| Formula | Symmetry | System | Theory | Energy of formation [eV per atom] | measured |
|---|---|---|---|---|---|
| STi | P$\bar{6}$m2, hexagonal | - | PET-OMat-S (machine-learned potential) | -1.5 | STi (P63/mmc): formation enthalpy -65 kcal/mol (298 K) |
| BiSb$_{3}$Se$_{6}$ | Cm, monoclinic | two-dimensional crystal, 1 layer | MACE-MPA-0+D3(BJ) (machine-learned potential) | -0.3 | - |